Computed values

Crystal, Space group, Case, Method, Remark, Result
LaAu3Sc4O12, Im-3, electrons, r2SCAN with spin–orbit coupling, -, Seebeck coefficient at 900 K and a carrier concentration of 1e+18 cm⁻³ -783 μV K⁻¹; Seebeck coefficient at 900 K and a carrier concentration of 1e+19 cm⁻³ -585 μV K⁻¹; Seebeck coefficient at 900 K and a carrier concentration of 1e+20 cm⁻³ -387 μV K⁻¹; Seebeck coefficient at 900 K and a carrier concentration of 1e+21 cm⁻³ -196 μV K⁻¹
TlRbO2, "R-3m, no. 166", p-type carriers, r2SCAN with spin–orbit coupling, "The undoped crystal's own electrons and holes change the coefficient by 10 μV/K or more up to 10¹⁸ per cm³ at 900 K, and the second set's often at heavier doping and lower temperature too. Those values hang on the gap, and on giving electrons and holes the same relaxation time. r2SCAN usually makes a gap too narrow. HSE06 gives these bands a gap of 2.02 eV", Seebeck coefficient at 900 K and a carrier concentration of 1e+18 cm⁻³ 766 μV K⁻¹; Seebeck coefficient at 900 K and a carrier concentration of 1e+19 cm⁻³ 710 μV K⁻¹; Seebeck coefficient at 900 K and a carrier concentration of 1e+20 cm⁻³ 514 μV K⁻¹; Seebeck coefficient at 900 K and a carrier concentration of 1e+21 cm⁻³ 317 μV K⁻¹
Y2CaTe4, "P2/m, no. 10", electron transport, HSE06 with spin–orbit coupling, -, Seebeck coefficient at 900 K and a carrier concentration of 1e+18 cm⁻³ -576 μV K⁻¹; Seebeck coefficient at 900 K and a carrier concentration of 1e+19 cm⁻³ -414 μV K⁻¹; Seebeck coefficient at 900 K and a carrier concentration of 1e+20 cm⁻³ -231 μV K⁻¹; Seebeck coefficient at 900 K and a carrier concentration of 1e+21 cm⁻³ -88 μV K⁻¹
Sr3Ta6Si4O26, P-62m, holes, HSE06 with spin–orbit coupling, "The holes are so heavy that they may hop rather than move in bands, which the calculation assumes", Seebeck coefficient at 900 K and a carrier concentration of 1e+18 cm⁻³ 834 μV K⁻¹; Seebeck coefficient at 900 K and a carrier concentration of 1e+19 cm⁻³ 636 μV K⁻¹; Seebeck coefficient at 900 K and a carrier concentration of 1e+20 cm⁻³ 438 μV K⁻¹; Seebeck coefficient at 900 K and a carrier concentration of 1e+21 cm⁻³ 238 μV K⁻¹
Ag2GaAlSe4, I-4, holes, HSE06 with spin–orbit coupling, -, Seebeck coefficient at 900 K and a carrier concentration of 1e+18 cm⁻³ 720 μV K⁻¹; Seebeck coefficient at 900 K and a carrier concentration of 1e+19 cm⁻³ 522 μV K⁻¹; Seebeck coefficient at 900 K and a carrier concentration of 1e+20 cm⁻³ 330 μV K⁻¹; Seebeck coefficient at 900 K and a carrier concentration of 1e+21 cm⁻³ 162 μV K⁻¹
W3La2O12, "C2/c, no. 15", p-type carriers, r2SCAN with spin–orbit coupling, "The holes are so heavy that they may hop rather than move in bands, which the calculation assumes", Seebeck coefficient at 900 K and a carrier concentration of 1e+18 cm⁻³ 833 μV K⁻¹; Seebeck coefficient at 900 K and a carrier concentration of 1e+19 cm⁻³ 634 μV K⁻¹; Seebeck coefficient at 900 K and a carrier concentration of 1e+20 cm⁻³ 436 μV K⁻¹; Seebeck coefficient at 900 K and a carrier concentration of 1e+21 cm⁻³ 239 μV K⁻¹
C10H10LiNO3, "C2, no. 5", p-type carriers, HSE06 with spin–orbit coupling, "The holes are so heavy that they may hop rather than move in bands, which the calculation assumes", Seebeck coefficient at 900 K and a carrier concentration of 1e+18 cm⁻³ 748 μV K⁻¹; Seebeck coefficient at 900 K and a carrier concentration of 1e+19 cm⁻³ 549 μV K⁻¹; Seebeck coefficient at 900 K and a carrier concentration of 1e+20 cm⁻³ 350 μV K⁻¹; Seebeck coefficient at 900 K and a carrier concentration of 1e+21 cm⁻³ 148 μV K⁻¹
Ag2SiS3, "Cmc21, no. 36", electron transport, r2SCAN with spin–orbit coupling, -, Seebeck coefficient at 900 K and a carrier concentration of 1e+18 cm⁻³ -468 μV K⁻¹; Seebeck coefficient at 900 K and a carrier concentration of 1e+19 cm⁻³ -275 μV K⁻¹; Seebeck coefficient at 900 K and a carrier concentration of 1e+20 cm⁻³ -113 μV K⁻¹
PdCaTeO6, "P-31c, no. 163", electron transport, r2SCAN with spin–orbit coupling, "The electrons are so heavy that they may hop rather than move in bands, which the calculation assumes", Seebeck coefficient at 900 K and a carrier concentration of 1e+18 cm⁻³ -846 μV K⁻¹; Seebeck coefficient at 900 K and a carrier concentration of 1e+19 cm⁻³ -648 μV K⁻¹; Seebeck coefficient at 900 K and a carrier concentration of 1e+20 cm⁻³ -449 μV K⁻¹; Seebeck coefficient at 900 K and a carrier concentration of 1e+21 cm⁻³ -248 μV K⁻¹
NaK2BP2, "C2/m, no. 12", p-type carriers, HSE06 with spin–orbit coupling, -, Seebeck coefficient at 900 K and a carrier concentration of 1e+18 cm⁻³ 727 μV K⁻¹; Seebeck coefficient at 900 K and a carrier concentration of 1e+19 cm⁻³ 529 μV K⁻¹; Seebeck coefficient at 900 K and a carrier concentration of 1e+20 cm⁻³ 331 μV K⁻¹; Seebeck coefficient at 900 K and a carrier concentration of 1e+21 cm⁻³ 141 μV K⁻¹
CuLaCaSe2S, "Cmcm, no. 63", electron transport, r2SCAN with spin–orbit coupling, -, Seebeck coefficient at 900 K and a carrier concentration of 1e+18 cm⁻³ -616 μV K⁻¹; Seebeck coefficient at 900 K and a carrier concentration of 1e+19 cm⁻³ -418 μV K⁻¹; Seebeck coefficient at 900 K and a carrier concentration of 1e+20 cm⁻³ -226 μV K⁻¹; Seebeck coefficient at 900 K and a carrier concentration of 1e+21 cm⁻³ -72 μV K⁻¹
4H-AlN, -, p-type carriers, r2SCAN with spin–orbit coupling, -, Seebeck coefficient at 900 K and a carrier concentration of 1e+18 cm⁻³ 819 μV K⁻¹; Seebeck coefficient at 900 K and a carrier concentration of 1e+19 cm⁻³ 622 μV K⁻¹; Seebeck coefficient at 900 K and a carrier concentration of 1e+20 cm⁻³ 425 μV K⁻¹; Seebeck coefficient at 900 K and a carrier concentration of 1e+21 cm⁻³ 241 μV K⁻¹
HoRbSe2, "R-3m, no. 166", p-type carriers, HSE, -, Seebeck coefficient at 900 K and a carrier concentration of 1e+18 cm⁻³ 678 μV K⁻¹; Seebeck coefficient at 900 K and a carrier concentration of 1e+19 cm⁻³ 480 μV K⁻¹; Seebeck coefficient at 900 K and a carrier concentration of 1e+20 cm⁻³ 285 μV K⁻¹; Seebeck coefficient at 900 K and a carrier concentration of 1e+21 cm⁻³ 114 μV K⁻¹
AlO3H3, "P212121, no. 19", p-type carriers, r2SCAN with spin–orbit coupling, "The holes are so heavy that they may hop rather than move in bands, which the calculation assumes", Seebeck coefficient at 900 K and a carrier concentration of 1e+18 cm⁻³ 921 μV K⁻¹; Seebeck coefficient at 900 K and a carrier concentration of 1e+19 cm⁻³ 723 μV K⁻¹; Seebeck coefficient at 900 K and a carrier concentration of 1e+20 cm⁻³ 524 μV K⁻¹; Seebeck coefficient at 900 K and a carrier concentration of 1e+21 cm⁻³ 326 μV K⁻¹
MgBi2O4, "C2/m, no. 12", electron transport, r2SCAN with spin–orbit coupling, -, Seebeck coefficient at 900 K and a carrier concentration of 1e+18 cm⁻³ -579 μV K⁻¹; Seebeck coefficient at 900 K and a carrier concentration of 1e+19 cm⁻³ -382 μV K⁻¹; Seebeck coefficient at 900 K and a carrier concentration of 1e+20 cm⁻³ -195 μV K⁻¹; Seebeck coefficient at 900 K and a carrier concentration of 1e+21 cm⁻³ -82 μV K⁻¹
Rh2CaO4, "Fd-3m, no. 227", electron transport, HSE06 with spin–orbit coupling, -, Seebeck coefficient at 900 K and a carrier concentration of 1e+18 cm⁻³ -771 μV K⁻¹; Seebeck coefficient at 900 K and a carrier concentration of 1e+19 cm⁻³ -573 μV K⁻¹; Seebeck coefficient at 900 K and a carrier concentration of 1e+20 cm⁻³ -375 μV K⁻¹; Seebeck coefficient at 900 K and a carrier concentration of 1e+21 cm⁻³ -185 μV K⁻¹
Ga3AlSb4, P-43m, holes, HSE06 with spin–orbit coupling, -, Seebeck coefficient at 900 K and a carrier concentration of 1e+18 cm⁻³ 464 μV K⁻¹; Seebeck coefficient at 900 K and a carrier concentration of 1e+19 cm⁻³ 360 μV K⁻¹; Seebeck coefficient at 900 K and a carrier concentration of 1e+20 cm⁻³ 182 μV K⁻¹
Cu3Y3Sb4, "I-43d, no. 220", electron transport, HSE06 with spin–orbit coupling, -, Seebeck coefficient at 900 K and a carrier concentration of 1e+18 cm⁻³ -166 μV K⁻¹; Seebeck coefficient at 900 K and a carrier concentration of 1e+19 cm⁻³ -280 μV K⁻¹; Seebeck coefficient at 900 K and a carrier concentration of 1e+20 cm⁻³ -163 μV K⁻¹; Seebeck coefficient at 900 K and a carrier concentration of 1e+21 cm⁻³ -76 μV K⁻¹
cubic AlK3F6, -, electron transport, r2SCAN with spin–orbit coupling, -, Seebeck coefficient at 900 K and a carrier concentration of 1e+18 cm⁻³ -560 μV K⁻¹; Seebeck coefficient at 900 K and a carrier concentration of 1e+19 cm⁻³ -363 μV K⁻¹; Seebeck coefficient at 900 K and a carrier concentration of 1e+20 cm⁻³ -177 μV K⁻¹
Cs2H6TeO6Cl2, P21/c, holes, r2SCAN with spin–orbit coupling, "The holes are so heavy that they may hop rather than move in bands, which the calculation assumes", Seebeck coefficient at 900 K and a carrier concentration of 1e+18 cm⁻³ 846 μV K⁻¹; Seebeck coefficient at 900 K and a carrier concentration of 1e+19 cm⁻³ 647 μV K⁻¹; Seebeck coefficient at 900 K and a carrier concentration of 1e+20 cm⁻³ 449 μV K⁻¹; Seebeck coefficient at 900 K and a carrier concentration of 1e+21 cm⁻³ 250 μV K⁻¹
monoclinic perovskite ScBiO3, -, electron transport, HSE06 with spin–orbit coupling, -, Seebeck coefficient at 900 K and a carrier concentration of 1e+18 cm⁻³ -582 μV K⁻¹; Seebeck coefficient at 900 K and a carrier concentration of 1e+19 cm⁻³ -385 μV K⁻¹; Seebeck coefficient at 900 K and a carrier concentration of 1e+20 cm⁻³ -199 μV K⁻¹; Seebeck coefficient at 900 K and a carrier concentration of 1e+21 cm⁻³ -80 μV K⁻¹
C-type Dy2O3, -, p-type carriers, HSE, -, Seebeck coefficient at 900 K and a carrier concentration of 1e+18 cm⁻³ 844 μV K⁻¹; Seebeck coefficient at 900 K and a carrier concentration of 1e+19 cm⁻³ 646 μV K⁻¹; Seebeck coefficient at 900 K and a carrier concentration of 1e+20 cm⁻³ 447 μV K⁻¹; Seebeck coefficient at 900 K and a carrier concentration of 1e+21 cm⁻³ 249 μV K⁻¹
Ga2Te3, "Imm2, no. 44", p-type carriers, r2SCAN with spin–orbit coupling, "The undoped crystal's own electrons and holes change the coefficient by 10 μV/K or more up to 10¹⁸ per cm³ at 600 K and up to 10¹⁹ at 900 K, and the second set's often at heavier doping and lower temperature too. Those values, of which some even have their sign reversed, hang on the gap, and on giving electrons and holes the same relaxation time. r2SCAN usually makes a gap too narrow. HSE06 gives these bands a gap of 0.92 eV", Seebeck coefficient at 900 K and a carrier concentration of 1e+18 cm⁻³ -110 μV K⁻¹; Seebeck coefficient at 900 K and a carrier concentration of 1e+19 cm⁻³ 177 μV K⁻¹; Seebeck coefficient at 900 K and a carrier concentration of 1e+20 cm⁻³ 244 μV K⁻¹; Seebeck coefficient at 900 K and a carrier concentration of 1e+21 cm⁻³ 72 μV K⁻¹
CuYCaS3, "Cmcm, no. 63", electron transport, HSE06 with spin–orbit coupling, -, Seebeck coefficient at 900 K and a carrier concentration of 1e+18 cm⁻³ -600 μV K⁻¹; Seebeck coefficient at 900 K and a carrier concentration of 1e+19 cm⁻³ -402 μV K⁻¹; Seebeck coefficient at 900 K and a carrier concentration of 1e+20 cm⁻³ -212 μV K⁻¹; Seebeck coefficient at 900 K and a carrier concentration of 1e+21 cm⁻³ -69 μV K⁻¹